| Formula | Symmetry | Case | Theory | Remark | Result | lab value |
|---|---|---|---|---|---|---|
| gold copper germanide Au14CuGe | Amm2 | neutral Ge-on-Au antisite defect (site 4 of 7), 32-atom supercell, elemental reference states | hybrid DFT (HSE06) | doubtful: it includes the strain energy of another functional's geometry | defect formation energy 0.31 eV | - |
| RuIr2Co2 | - | (0001) film, about 10 Å thick (on the ordered crystal's own axes), with Ag for the outermost Ir | BEEF-vdW | - | net moment 0.58 μB per atom | - |
| Rb2CuAuCl6 | I4/mmm | neutral Cl-on-Au antisite, 40-atom cell | r²SCAN+D4 | doubtful | largest spin moment on one atom 0.375 μB | - |
| intermetallic MnNi5 | Cmmm | - | DFT (PBEsol) | - | volume 10.7 Å³ per atom | - |
| NaO2Br | P21/c | neutral O interstitial, 32-atom cell, from the pure elements | DFT (LDA) | doubtful: it includes the strain energy of another functional's geometry | defect formation energy -0.84 eV | - |
| Ni4AuGa3 | P4/mmm | - | optB88-vdW | - | density of states within about 0.4 eV of the Fermi level 0.489 states/eV per atom | - |
| Ga7AlSe6S2 | P3m1 | neutral Se vacancy (site 6 of 6), 48-atom cell, from the pure elements | DFT (LDA) | doubtful: it includes the strain energy of another functional's geometry | defect formation energy 2.84 eV | - |
| Hf2TiPd2Ni2As4 | Pm | - | DFT (PBEsol) | - | volume 16.0 Å³ per atom | - |
| intermetallic Co3Cu4 | R3m | - | DFT (PBEsol) | without LO-TO splitting | top optical phonon 310 cm⁻¹ | - |
| tin gold fluoride SnAu2F8 | - | Hg dopant on an Au site in a sheet, on 1 of 6 sublattice sites | hybrid DFT (HSE06) | - | computed gap between filled and empty levels 2.002 eV; net spin moment of the cell 1 μB; largest spin moment on one atom 0.540 μB | - |
| Gd2S3-type Y2O3 | - | (001)-oriented surface, 6.4 Å slab | HSEsol | - | computed smallest direct gap 4.921 eV | bulk Y2O3 (Ia-3): band gap 5.8 eV |
| NaIBr2 | P63/mmc | (11-20) surface, 9.2 Å film | r²SCAN+D3(BJ) | - | surface energy 0.18 J/m² | - |